- polar orthorhombic (Pca21) ZrO2 with Mg on 3.12% of the cation sites, compensating vacancies on 1.56% of the O sites and uncompensated vacancies on 1.56% of the O sites, stress-free, one quasi-random Zr31MgO62 cell, lowest unconstrained path found for polarization reversal in 32 formula units: HSE06 on r²SCAN+rVV10 geometries calculated electronic band gap (at the transition state) 2.33 eV
- Si, interstitial Mg atom (Mg_i), charge +1, spin 1/2, about Td symmetry, nucleus: Si with 4 Si at 2.36 Å, 7.09 Å from the atom with the most spin, mean of 4 alike: PBEsol on HSE06 geometries (remark: probably depends on the cell's size; sensitive to the k-mesh) Voronoi spin population of the atom 0.003 electrons
- orthorhombic Hf0.5Zr0.5O2 capacitor with TiN(111) electrodes, F on O's site (1.4 Å outside the electrode's outer plane that the polarization points away from; nearest its centre are F at 0.0 Å, Ti at 2.2 Å and Ti at 2.2 Å) in a stack: PBEsol on r²SCAN geometries (remark: atoms' shifts narrowly missed their lab check; one small model of the interface; atoms move off their sites; the stack's own moments are left out) change in initial-state N 1s binding energy caused by the defect at one atom 3.2 Å from its centre 0.02 eV, change in initial-state N 1s binding energy caused by the defect at one atom 3.3 Å from its centre 0.04 eV, change in initial-state Ti 2p binding energy caused by the defect at one atom 3.3 Å from its centre -0.01 eV, change in initial-state O 1s binding energy caused by the defect at one atom 3.4 Å from its centre 0.05 eV
- SrTiO3–SrHfO3 perovskite superlattice with (001) orientation, 2 and 2 cation planes in turn, stress-free, space group Pmc21, pseudocubic axes a ≤ b, single domain at 0 K and fixed strain: DFT-PBEsol (remark: the same calculation in r2SCAN+rVV10 missed its lab check; the cell is polar, so this may be a frozen ferroelectric's response; omits the quantum motion that keeps real SrTiO3 non-polar) lowest eigenvalue of ε(0) 31.2, intermediate principal value of the static permittivity tensor 38.2, static dielectric constant εs (largest principal component) 47.5
- O dangling bond (backed by one Si) with added F near the interface of SiO2 on Si(001), 4.0 Å into the amorphous SiO2 from interface 1: DFT-HSE06 (remark: one site in one model; the site was built around H, so may be tight; a lower structure may be missing; the passivant doesn't stay bonded at the defect; the defect moves or rebonds away from this site; not checked against measurements) Eb,F (positive if bound) w.r.t. interstitial F 4.3 Å into amorphous SiO2 at EF = EV(Si) -0.51 eV, Eb (>0 bound) vs. interstitial F at 4.3 Å in a-SiO2, EF at Si mid-gap -1.05 eV, energy gained by binding F, relative to interstitial F 4.3 Å into a-SiO2, for EF at the Si conduction-band edge -1.05 eV
- reaction Mo((CH3)3CN)2(N(CH3)2)2* → Mo((CH3)3CN)2(N(CH3)2)* + N(CH3)2* on Si-terminated tetragonal MoSi2(112) precovered with 1.8 (CH3)3CN per nm², 1.65 nm² cell: optB88-vdW//rev-vdW-DF2 (remark: the same calculation in rev-vdW-DF2 missed its lab check on clean surfaces' barriers; the barrier may be far too high, as the path may not begin at the reactant's lowest pose; the surface itself rearranges; the layer rearranges into a higher form than its reference, and a lower one may exist; the clean surface was searched harder than the layer) TS energy shift, covered minus clean surface, gas-referenced 2.09 eV
- (001) silicon with Hf0.5Zr0.5O2 over an interlayer of SiO2, O atom (bonded to 1 Si at 1.63 Å and 1 Zr at 1.94 Å with an angle of 130°; 3.1 Å from the defect's centre; 2.2 Å into the amorphous SiO2 from the SiO2/Hf0.5Zr0.5O2 interface nearest the channel's lower face) at interstitial H (charge -1; 2.5 Å into the amorphous SiO2 from the SiO2/Hf0.5Zr0.5O2 interface nearest the channel's lower face) in a stack: HSE06 ΔSCF (remark: atoms' shifts narrowly missed their lab check; one small model of the interface; atoms move off their sites) O 1s core-level shift relative to the mean binding energy inside the defect-free amorphous SiO2 on the channel's upper face -1.45 eV
- (001)-oriented monoclinic ZrO2 after surface hydroxylation (7.5 × 10¹⁴ OH/cm² in bridging sites), surface Zr atom (bonded to 6 O, and to O of the adsorbate; 1.1 Å below the adsorbate-free surface's top heavy atom) beside the adsorbed product of the step O-Hf(C5H5)(NMe2)2* + H2O → O-Hf(C5H5)(NMe2)(OH)* + HNMe2 (earlier: HfCp(NMe2)3 binds at O-H and loses NMe2 as HNMe2), coverage 0.93 per nm²: r²SCAN ΔSCF on r²SCAN+rVV10 geometries (remark: its lab check passed, but had no case like this; its calibration, in a metal, may not carry over; the product may have lower forms; less sure, as electrons probably drifted into a level that the hole pulls down; less sure for a transition metal in a compound) Zr 3d5/2 binding energy (referenced to the vacuum level of the adsorbate-free surface, calibrated to one measured line) 186.41 eV
- α-cristobalite SiO2(101) with 4.9 single silanols per nm², band of the O-H stretch of weakly hydrogen-bonded OH bonded to Si (one mode per cell) at the reacting site before the step O-SiMe3* + SiH2(NEt2)2 → O-SiH2(NEt2)* + SiMe3(NEt2) (earlier: SiMe3(NMe2) binds at O-H and loses NMe2 as HNMe2), 1.6 nm² cell: rev-vdW-DF2 (remark: not checked against measurements) IR intensity per cell with the field normal to the surface 16 km/mol
- GaP, native Ga interstitial (Ga_i), net spin 0 μB at charge +1 and 1 μB at charge 0: DD-r²SCAN (remark: one charge is never the lowest (negative U); such values missed their lab check) Franck–Condon energy EFC in final charge state +1, from the ground-state geometry of initial charge state 0 1.02 eV
- ferroelectric Pca21-phase ZrO2 with uncompensated V_O (3.12% of O sites), (001) film at -2% biaxial strain, Zr32O62 cell, uniform polarization reversal through the tetragonal structure: r²SCAN+rVV10 volume per cation at the transition state 33.01 Å³, calculated electronic band gap (at the transition state) 1.36 eV
- Pd2Si (P-62m, no. 189), Mo atom occupying a Si lattice site (Mo_Si), the lowest of the inequivalent sites, rich limits set by the pure elements or spontaneous vacancies, ignoring other compounds: optB86b-vdW on r²SCAN geometries (remark: not checked against measurements) dissolution energy of Mo from bulk Mo (Pd-rich) 1.39 eV, dissolution energy of Mo from bulk Mo (Si-rich) 3.41 eV
- Rh (Fm-3m), randomly placed Mo atoms on Rh sites, 2.9 per 100 lattice sites: r²SCAN on PBEsol geometries approx. Rh share of PDOS(EF) 98 %, approx. Mo share of PDOS(EF) 2 %
- adsorbate-free Ta (110) facet, Ti atom (in C6H18N3Ti; bonded to 3 N, and to Ta of the surface) of the adsorbed product of the step Ti(NMe2)4 → Ti(NMe2)3* + NMe2*, coverage 0.81 per nm²: r²SCAN ΔSCF on r²SCAN+rVV10 geometries (remark: its lab check passed, but had no case like this; its calibration, in a metal, may not carry over; the product may have lower forms; less sure for a transition metal in a compound) EB(Ti 2p3/2) (EF = 0, calibrated to one experimental line) 454.40 eV
- amorphous WO3, reaction W-O + H2S → W-SH + H-O of one molecule with one W-O bond, at one 2.02 Å bond picked as typical, with the attacked W bonded to 5 O, and the leaving O to 2 W at an angle of 170° to the bond: rev-vdW-DF2 on r²SCAN+rVV10 geometries (remark: barely checked against measurements; a learned potential made the glass; its cells are open ones, with large voids; probably about 0.2 eV too low, to judge by coupled cluster on molecules; the search is unsure in glasses with a metal; the attacked bond doesn't fully break) reaction barrier measured from the free molecule and the empty glass 0.52 eV
- ZnSe, Ge atom occupying a Zn lattice site (Ge_Zn), net spin 0 μB at charge +2 and 1 μB at charge +1: r²SCAN + one-dimensional multiphonon theory with HSE06 coupling (remark: from an extrapolated curve; other routes probably dominate; such values missed their lab check badly, and real capture can be far faster) direct multiphonon electron capture cross-section at room temperature, charge state +2 1.4e-15 cm²
- (La, P) co-doped rutile TiO2 with 1 La and 1 P on Ti sites in 16 formula units, lowest arrangement found, stress-free, space group P1: DFT-PBEsol (remark: not checked against measurements; the rutile cell is partly reconstructed; the rutile cell can't hold a distortion that may lower it) wavenumber of the lowest-lying optic mode at the Brillouin-zone centre (48-atom cell, no LO–TO splitting) 44 cm-1, maximum zone-center optical frequency ω_max for the 48-atom cell excluding LO-TO splitting 1061 cm-1
- Zn_Hf near the a-HfO2/a-In3GaZn2O8 interface, 5.4 Å into the amorphous HfO2 from interface 1, at a site bonded to 6 O: DFT-HSE06 (remark: one site in one model; a metastable level; involves a charge at which the stack's own anions bond to each other; this method missed its lab check; includes rebonding) mass-weighted structural difference between the equilibrium geometries in charge states 0 and -1 15.6 amu^½ Å
- zinc-blende InP (F-43m), N on P's site next to O on P's site, charge 0, spin 1/2, about Cs symmetry, nucleus: O with 3 In at 2.19 to 2.20 Å, part of the defect, 3.15 Å from the atom with the most spin: r²SCAN on HSE06 geometries (remark: in a test radical the isotropic part was over 25% off the all-electron value) isotropic part of the ¹⁷O hyperfine tensor -99.4 MHz, anisotropic part b of the ¹⁷O hyperfine interaction (A∥ = a_iso + 2b) -5.61 MHz
- h-BN, Be–vacancy complex (Be_B–V_B), at the measured lattice, charge -1, spin 1/2, about C1 symmetry, nucleus: N with 3 B at 1.43 to 1.44 Å, 2.39 Å from the atom with the most spin: r²SCAN on HSE06 geometries ¹⁴N quadrupole coupling constant e²qQ/h -0.28 MHz, Voronoi spin population of the atom 0.043 electrons
- the aqueous oxidation of the Ga-P bond of Ga(OH)2(H2O)-PH2 (a cluster model of GaP) by H2O2, 1 further explicit water, etchant at 1 mol/L, multistep oxidation: B3LYP-D4/C-PCM (remark: this method missed its lab check; B3LYP-D4 and ωB97M-V disagree, so the saddle may be misplaced; the metal has fewer neighbors than in many solids, so may react far more easily than its film; the metal may hold too few waters; ωB97M-V's barriers on metals are below measured ones) free energy rise between the two structures that determine the ωB97M-V barrier (25 °C) 66.5 kJ/mol
- bare Mo(110), surface Mo atom (bonded to 10 Mo, and to Hf of the adsorbate; level with the adsorbate-free surface's top heavy atom; one of 2 alike) beside intact adsorbed HfCp(NMe2)3, coverage 0.89 per nm²: PBEsol ΔSCF on r²SCAN+rVV10 geometries (remark: its lab check passed, but had no case like this; partly dissociated, with a bond stretched by over 18%) EB(Mo 3d5/2) (EF = 0, calibrated to one experimental line) 227.50 eV, Mo 3d5/2 core-level shift with respect to the substrate line -0.40 eV
- amorphous In2O3, In atom (with a share of the trapped electrons; neighbours O at 2.09, 2.27, 2.30 and 2.61 Å; nearest metal In at 2.80 Å; 1.85 Å from the defect) at an O vacancy (charge 0; the missing O was bonded to 3 In; nearest metals In at 1.9 Å, In at 2.0 Å, In at 2.3 Å, In at 2.5 Å and In at 3.4 Å): DFT-r2SCAN (remark: not checked against measurements; a learned potential made the glass; it may ionize in a larger cell; includes a lasting rearrangement of the glass; with the core hole its sign may differ) In 1s XPS binding energy shift (initial-state approximation) referenced to the mean of all In sites in the defect-free film 0.75 eV, initial-state In 1s core-level binding energy shift relative to the same atom in the defect-free structure 0.41 eV
- hydroxylated rutile-phase SnO2(110) bearing 4.7 terminal and 4.7 bridging OH groups per nm², reaction O-H* + SiH3(NiPr2) → O-SiH3* + HNiPr2 (first ligand exchange), 1.29 nm² cell: rev-vdW-DF2//r²SCAN+rVV10 (remark: not checked against measurements; sensitive to the slab's thickness) adsorption energy prior to reaction, negative for binding -0.54 eV